Task: estimate the harmonic transition-state theory on optB88-vdW//rev-vdW-DF2 result for SiHI3* dissociation to SiI3* + H* over the Ru/Si-terminated CsCl-type RuSi(110) slab (remark: the same calculation in rev-vdW-DF2 missed its lab check on barriers; the path may rise further; it probably has a faster way to split; only an estimate, as no saddle converged).
Answer: base-10 logarithm of the forward reaction rate constant in s⁻¹ at 200 °C 10.7, base-10 logarithm of the forward reaction rate constant in s⁻¹ at 300 °C 11.1, base-10 logarithm of the forward reaction rate constant in s⁻¹ at 400 °C 11.4, log10 of the backward rate constant in site⁻¹ s⁻¹ at 300 °C and unit coverages -2.0 and log₁₀ of the surface reaction probability per collision from the gas phase at 300 °C 0.0

Task: estimate the r2SCAN-D4//PBE0-D3(BJ) result for the gas-phase reaction SiH3(NsBu2) + HF → SiH2F(NsBu2) + H2 (remark: not checked against measurements; the barrier from the reactants' complex may be much higher).
Answer: one-step barrier height in enthalpy at 298 K with respect to the free reactants 90.0 kJ mol⁻¹